Computed values

Task: estimate the DFT-r2SCAN result for Mn at the grain boundary of a Σ7 (321)[-111] symmetric tilt bicrystal of fcc Rh (substituting for Rh, 1.23 solute atoms per nm²).
Answer: minimum Mn-Rh internuclear distance 2.67 Å, net Bader charge of the Mn solute atom 0.91 e, Δδn (normal expansion, relative to clean GB) 0.00 Å and local magnetic moment on the Mn solute 3.73 Bohr magnetons